1. Na2AgCl3 (I4/mmm), (100) surface, 7.8 Å film: HSE06 E_vac − E_CBM 2.38 eV